Q: What does ωB97X-D3(BJ) give for the product complex of the gas-phase reaction Ru(C2H5)Cp(CO)2 + SiCl(OSiH3)3 → RuCpCl(CO)2 + Si(OSiH3)3(CH2CH3) (singlet; second reactant: a molecular model of a chloride; surface modeled: silica)?
A: The distance between the Si and C atoms that become bonded in the reaction is 1.84 angstrom and the MBO(Si–C) for the bond formed during the reaction is 1.16.